DFT results

With r²SCAN+rVV10, we obtain for the reaction Hf(NMe2)4 → C8H23HfN4* + H* (by C-H scission; Hf(NMe2)4 = tetrakis(dimethylamido)hafnium) at a full inhibitor layer of chlorotrimethylsilane (bound by SiMe3Cl → SiC3H8Cl* + ½ H2; 1.9 per nm²) on bare Ru(0001) (1.57 nm² cell) (remark: an unconfirmed saddle; other bonds change too; the inhibitors move aside, over an unknown barrier) a d(C–H) of the reacting pair at the TS of 1.50 Å, a d(H–Ru) of the reacting pair at the TS of 1.69 Å and a d(C–Ru) of the reacting pair at the TS of 2.29 Å.